transition-state theory on PBEsol predicts that a lone aluminum adatom at an A step on Al(111) whose edge has tungsten in every second site (remark: the same calculation in r2SCAN+rVV10 missed its lab check on barriers; the adatom is metastable, as it's lower once it enters or rearranges the surface; the added element's arrangement is assumed) has a single-path rate of terrace migration by hopping at 25 °C of 1.9e+09 s⁻¹, a single-path rate of terrace migration by hopping at 100 °C of 9.1e+09 s⁻¹, a single-path rate of terrace migration by hopping at 250 °C of 5.4e+10 s⁻¹ and a single-path rate of terrace migration by hopping at 400 °C of 1.5e+11 s⁻¹.